First-principles data

GaN (P63/mmc) | MACE-MPA-0 (machine-learned potential) | energy difference ΔE with respect to the wurtzite phase 555.1 meV/atom
AlN (R3m) | PBEsol+D3(BJ) (remark: doubtful: it includes the strain energy of another functional's geometry) | energy difference ΔE with respect to the wurtzite phase 14.05 meV/atom